When Cr at an interstitial site in α-Si₃N₄ is calculated with r2SCAN with HSE06 band edges (remark: a lower state may be missing; a further charge may be stable; a charge may not be stable; the carriers may be the host's own), the highest stable charge state is 3 e. When Ni at an interstitial site in orthorhombic HfO₂ (Pca2₁) is calculated with r2SCAN with HSE06 band edges (remark: a lower state may be missing; the carriers may be the host's own; a charge may not be stable; a further charge may be stable), the highest stable charge state is 4 e. We ran DD-RSH-CAM on Te-site Cl in rhombohedral Bi₂Te₃ (on the 3a site with 6 Bi neighbours at a mean 3.27 Å) (remark: this method missed its lab check) and found that its highest stable charge state is 1 e and its lowest stable charge state is 0.00 e. When Co on Al's site in zinc-blende AlAs (F-43m) is calculated with HSE06 (remark: this method missed its lab check), the highest stable charge state is 0.00 e and the lowest stable charge state is -1 e. We ran DD-RSH-CAM on Si at an interstitial site in β-Ga₂O₃ (C2/m) (remark: a further charge may be stable; a lower state may be missing; this method missed its lab check) and found that its highest stable charge state is 4 e and its lowest stable charge state is 0.00 e. When Si at an interstitial site in wurtzite CdS is calculated with r2SCAN+rVV10 with HSE06 band edges (remark: a further charge may be stable; a lower state may be missing; the guest may have taken a host atom's site), the highest stable charge state is 4 e. When S on Ge's site in zinc-blende GeSi (F-43m) is calculated with HSE06 (remark: a further charge may be stable), the highest stable charge state is 2 e and the lowest stable charge state is 0.00 e. We ran DD-RSH-CAM on Si-site Ta in 4H-SiC (on the 2a site with 4 C neighbours at a mean 1.88 Å) (remark: a lower state may be missing; a further charge may be stable) and found that its highest stable charge state is 1 e and its lowest stable charge state is -1 e. When Y on Ti's site in rutile TiO2 (P42/mnm) is calculated with HSE06 (remark: not checked against measurements), the highest stable charge state is 1 e and the lowest stable charge state is -1 e. We ran DD-RSH-CAM on interstitial Li in C (Fd-3m) (remark: the carriers may be the host's own; a lower state may be missing; a further charge may be stable; this method missed its lab check) and found that its highest stable charge state is 1 e and its lowest stable charge state is 0.00 e. When Cu on B's site in BN (F-43m) is calculated with r2SCAN with HSE06 band edges (remark: this method missed its lab check), the highest stable charge state is 1 e and the lowest stable charge state is -2 e. When Si on Te's site in α-GeTe (R3m) is calculated with r2SCAN+rVV10 with HSE06 band edges (remark: a further charge may be stable; this method missed its lab check), the highest stable charge state is 0.00 e and the lowest stable charge state is -2 e. When Al-site P in AlSb is calculated with DD-RSH-CAM, the highest stable charge state is 2 e. We ran HSE06 on Al at an interstitial site in zinc-blende BAs (remark: a lower state may be missing; this method missed its lab check) and found that its highest stable charge state is 3 e and its lowest stable charge state is 0.00 e. When interstitial Ru in wurtzite GaN (P63mc) is calculated with DD-RSH-CAM (remark: a lower state may be missing; this method missed its lab check), the highest stable charge state is 3 e. When Zn at an interstitial site in triclinic HfZrO₄ (P1̄) (an ordered alloy) is calculated with r2SCAN with HSE06 band edges (remark: a further charge may be stable; a lower state may be missing), the highest stable charge state is 2 e and the lowest stable charge state is 0.00 e. When Y on Mo's site in 2H-MoTe2 (P63/mmc) is calculated with HSE06 (remark: not checked against measurements), the highest stable charge state is 0.00 e. When N at an interstitial site in zinc-blende AlP (F4̄3m) is calculated with DD-RSH-CAM (remark: a lower state may be missing; this method missed its lab check), the highest stable charge state is 2 e and the lowest stable charge state is -1 e. When Ge-site Al in cristobalite-like GeSe₂ (I4̄2d) is calculated with r2SCAN+rVV10 with HSE06 band edges (remark: a further charge may be stable; this method missed its lab check), the highest stable charge state is 0.00 e and the lowest stable charge state is -1 e. When Mn at an interstitial site in monoclinic ZrO₂ (P2₁/c) is calculated with r2SCAN with HSE06 band edges (remark: a lower state may be missing; a further charge may be stable), the highest stable charge state is 4 e. We ran HSE06 on W-site Zn in 2H-WS₂ and found that its highest stable charge state is 0.00 e. We ran HSE06 on Au on W's site in 2H-WSe2 (P63/mmc) and found that its highest stable charge state is 1 e. We ran r2SCAN with HSE06 band edges on In-site Rh in rhombohedral ZnInGaO₄ (R3m) and found that its highest stable charge state is 2 e and its lowest stable charge state is 0.00 e. We ran HSE06 on interstitial C in B-Ta2O5 (C2/c) (remark: a lower state may be missing; a further charge may be stable; this method missed its lab check) and found that its highest stable charge state is 4 e and its lowest stable charge state is -2 e.